First-principles data

Within r2SCAN+rVV10, C4H6CuO6 (space group P21/c) is found to have an electrons per atom (filled shells, Cu 3d) of 9.2, a band centre from the valence band top (filled shells, Cu 3d) of -1.80 eV, an electrons per atom (filled shells, H 1s) of 0.5, a band centre from the valence band top (filled shells, H 1s) of -5.73 eV, an electrons per atom (filled shells, C 2p) of 2.2 and a band centre from the valence band top (filled shells, C 2p) of -5.89 eV.
Within DFT-r2SCAN, Sr$_3$Ir$_2$Ge$_4$ (space group C2/m, no. 12) is found to have a mean interband ε2 from 800 to 2500 nm of 19.
Within DFT-r2SCAN, CaMg2Al9 (space group R-3m) is found to have a width of hyperbolic range of 0.00 eV and a mean interband ε2 from 800 to 2500 nm of 78.
Within r2SCAN+rVV10, La$_6$SnGe$_2$Te$_3$ (space group C2/m, no. 12) is found to have a states at Fermi level with spin-orbit coupling of 0.11 per eV per atom.
LaYAuGa (space group F-43m, no. 216) was studied in DFT-r2SCAN, where its bulk modulus equals 71 GPa.
Within DFT-r2SCAN, LaNdZr$_2$O$_7$ (space group Imma, no. 74) is found to have a nearest neighbours (Zr–O) of 2.10 Å, a nearest neighbours (Nd–O) of 2.32 Å and a nearest neighbours (La–O) of 2.34 Å.
Within DFT-r2SCAN, Pt$_2$MnAl (space group P4/mmm, no. 123) is found to have a mean Bader basin volume (Pt) of 21.3 Å³, a mean Bader basin volume (Mn) of 10.8 Å³ and a mean Bader basin volume (Al) of 4.6 Å³.
Within DFT-r2SCAN, KCuHfF$_7$ (space group Cmcm, no. 63) is found to have an electron mass (along c) of 3.5 m_e.
NbNi$_2$Ir (space group Cmcm, no. 63) was studied in DFT-r2SCAN, where its states at Fermi level with spin-orbit coupling equals 0.39 per eV per atom and its cohesive energy with spin-orbit coupling equals 5.90 eV/atom.
Within DFT-r2SCAN, Hf$_4$MnCuP$_2$ (space group Pm, no. 6) is found to have a plasma frequency of 2.58 eV, a rms Fermi velocity of 3.30 ×10⁵ m/s, a resistivity times mean free path of 26.3 ×10⁻¹⁶ Ω m², a lowest plasma frequency of 1.66 eV, a highest plasma frequency of 3.57 eV and a resistivity times mean free path along best axis of 15.1 ×10⁻¹⁶ Ω m².
Within r2SCAN shifted to the HSE06 gap, TmSeF (space group Pnma, no. 62) (remark: 4f levels left out) is found to have an onset of direct absorption at 1 per μm of 4.42 eV, a theoretical onset above band gap of 0.59 eV, an onset of direct absorption at 10 per μm of 4.54 eV, a direct absorption at 589 nm of 0.00 per μm and an efficiency of an ideal solar cell 0.5 μm thick by direct absorption of 0.0 %.
Within DFT-r2SCAN, Sc2MgNb (space group Cmmm) is found to have an elastic constant (C11) of 72.8 GPa, an elastic constant (C12) of 63.3 GPa, an elastic constant (C13) of 55.8 GPa, an elastic constant (C22) of 94.4 GPa, an elastic constant (C23) of 39.4 GPa and an elastic constant (C33) of 98.2 GPa.
Y$_4$SbTeSe$_2$ (space group P2/m, no. 10) was studied in r2SCAN+rVV10, where its mean Bader basin volume (Y) equals 16.6 Å³, its mean Bader basin volume (Sb) equals 40.2 Å³, its mean Bader basin volume (Te) equals 39.6 Å³ and its mean Bader basin volume (Se) equals 32.4 Å³.
Within DFT-r2SCAN, CsNa$_2$Ca$_2$F$_7$ (space group I4/mmm, no. 139) is found to have a nearest neighbours (Ca–F) of 2.23 Å, a nearest neighbours (Na–F) of 2.28 Å and a nearest neighbours (Cs–F) of 3.19 Å.
Ba$_3$Al$_2$Te$_6$ (space group C2/c, no. 15) was studied in r2SCAN+rVV10, where its elastic constant (C44) equals 10.4 GPa, its elastic constant (C55) equals 14.8 GPa, its elastic constant (C66) equals 9.6 GPa, its elastic constant (C15) equals -1.0 GPa, its elastic constant (C25) equals 0.1 GPa and its elastic constant (C35) equals -2.6 GPa.
Mg$_8$NiIn$_2$ (space group Immm, no. 71) was studied in DFT-r2SCAN, where its interband ε2 (3 eV) equals 10 and its interband ε2 (5 eV) equals 1.8.